Computed values

Sn2Hg3Se4Te (I4mm) | PET-MAD-S 1.6 (machine-learned potential) | shear modulus (Hill average): 15.40 GPa | Young's modulus (Hill average): 40.17 GPa | elastic constant C11: 88.58 GPa | elastic constant C12: 45.35 GPa | elastic constant C13: 29.07 GPa | elastic constant C33: 23.93 GPa
ZnGeN2 (R3m) | DFT-PBEsol | shear modulus (Hill average): 77.83 GPa | Young's modulus (Hill average): 201.4 GPa | elastic constant C11: 285.7 GPa | elastic constant C12: 120.7 GPa | elastic constant C13: 83.78 GPa | elastic constant C33: 317.8 GPa
TaCoIr (Imma) | SevenNet-l3i5 (machine-learned potential) | shear modulus (Hill average): 87.70 GPa | Young's modulus (Hill average): 240.0 GPa | Poisson's ratio (Hill average): 0.368 | longitudinal speed of sound in a polycrystal: 5.021 km/s | transverse speed of sound in a polycrystal: 2.294 km/s | elastic Debye temperature: 316.7 K
Si5Ge3 (P-43m) | GFN1-xTB (tight binding) | shear modulus (Hill average): 40.94 GPa | Young's modulus (Hill average): 104.7 GPa | elastic constant C11: 119.0 GPa | elastic constant C12: 59.04 GPa | elastic constant C44: 50.44 GPa | Poisson's ratio (Hill average): 0.279
CoAl5 (R-3c) | MACE-MPA-0 (machine-learned potential) | shear modulus (Hill average): 30.00 GPa | Young's modulus (Hill average): 82.28 GPa | elastic constant C11: 146.2 GPa | elastic constant C12: 80.10 GPa | elastic constant C13: 89.79 GPa | elastic constant C33: 147.0 GPa
Mg4SnN4 (P-43m) | PET-OMAD-S (machine-learned potential) | shear modulus (Hill average): 76.08 GPa | Young's modulus (Hill average): 187.4 GPa | elastic constant C11: 227.4 GPa | elastic constant C12: 60.82 GPa | elastic constant C44: 71.61 GPa | Poisson's ratio (Hill average): 0.232
AgCuCl2 (R3m) | GFN1-xTB (tight binding) | shear modulus (Hill average): 7.53 GPa | Young's modulus (Hill average): 21.47 GPa | elastic constant C11: 56.74 GPa | elastic constant C12: 40.44 GPa | elastic constant C13: 42.95 GPa
B2Al3P4As (R3m) | DFT-PBEsol | shear modulus (Hill average): 57.25 GPa | Young's modulus (Hill average): 143.7 GPa | elastic constant C11: 167.5 GPa | elastic constant C12: 50.72 GPa | elastic constant C13: 52.37 GPa